Simulation summary

With RPBE//r2SCAN+rVV10, we obtain for the reaction La(CH3COO)* + 2 F* → La vacancy + LaF2(CH3COO)(g) at a top La atom (originally bonded to 9 F) on LaF3(0001) (1.33 nm² cell) (remark: not checked against measurements) an energy cost of releasing the etch product from the surface into the gas phase of 2.58 eV. Calculations on a nitrogen interstitial (N$_{\mathrm{i}}$) in W [Im$\bar{3}$m] with r2SCAN + defect scattering theory (remark: spin-orbit coupling would change it) yield a residual resistivity per atomic percent in the dilute limit of 9.38 μΩ cm per at.%. With optB88-vdW//rev-vdW-DF2, we obtain for the reaction SiHOC(CH3)(CHC(CH3)(O))* → SiOC(CH3)(CHC(CH3)(O))* + H* on Ru(10-15) (remark: not checked against measurements; a bond is so stretched that an adsorbate may be little more than its pieces) a ΔE$_r$ (each adsorbed species calculated separately) of -0.70 eV. With ωB97X-D3(BJ), we obtain for the oxidative addition reaction RhCl(CO) + HI → RhHClI(CO) in the gas phase an activation entropy ΔS‡ at 298 K and 1 bar for the singlet pathway from isolated reactants of -129.9 J/(mol K) and a ZPE(TS) − ΣZPE(isolated reactants) for the singlet path of 3.5 kJ mol⁻¹. With r2SCAN+rVV10, we obtain for a gain peak (mostly the O-H stretch of hydrogen-bonded OH bonded to Si; the higher in wavenumber of 2 such) in the infrared difference spectrum (after less before, reacting groups only, field normal to the surface, 20 cm-1 line width) of the step O-SiH2I* + H2O → O-SiH2(OH)* + HI (earlier: SiH2I2 binds at O-H and loses I as HI) on α-cristobalite SiO2(101) with 4.9 single silanols per nm² (1.6 nm² cell) (remark: not checked against measurements; the product may have lower forms) an integrated absorption intensity A gained per cell, as for one IR line of equal height of 100 km/mol. Calculations on a hydrogen interstitial adjacent to phosphorus incorporated on the silicon sublattice (H$_{\mathrm{i}}$–P$_{\mathrm{Si}}$) in β-Si$_3$N$_4$ (total magnetic moment 0 μB for q = +2 and 1 μB for q = +1, metastable configuration at q = +1) with HISS (remark: one charge is never the lowest (negative U); the pair isn't bound at some charges; such values missed their lab check) yield a reorganisation energy λ for q = +2, starting at the q = +1 equilibrium geometry of 2.09 eV, a Huang–Rhys factor in charge state +2, starting from the geometry of charge state +1 of 33, an effective phonon energy at charge +2, +2/+1 configuration coordinate of 60 meV, a reorganisation energy λ for q = +1, starting at the q = +2 equilibrium geometry of 1.12 eV, a Huang–Rhys factor in charge state +1, starting from the geometry of charge state +2 of 18 and an effective phonon energy at charge +1, +2/+1 configuration coordinate of 55 meV. Calculations on the gas-phase electron-impact dissociative ionization e + Ru(CO)$_4$(OH$_2$) → Ru(CO)$_4$⁺ + H$_2$O + 2e with PBE0-D3(BJ)//ωB97X-D3(BJ) (remark: not checked against measurements) yield a 0 K thermochemical limit for the reaction of 7.75 eV. Calculations on interstitial hydrogen near the interface between amorphous Al$_2$O$_3$ and the underlying amorphous InGa$_3$Zn$_2$O$_8$ (1.3 Å from interface 2 in a-InGa$_3$Zn$_2$O$_8$, bonded to 1 O for q = +1 and to 1 Ga + 1 In for q = -1) with HSE06 (remark: one site in one model; its depth differs with its charge) yield a M$_{tot}$ (spin) for charge state -1 of 0.00 μB, a shortest bond distance from the H atom, to a neighbouring Ga, charge state -1 of 1.536 Å and a net atomic charge on the H atom from IAO population analysis, charge state -1 of -0.19 e.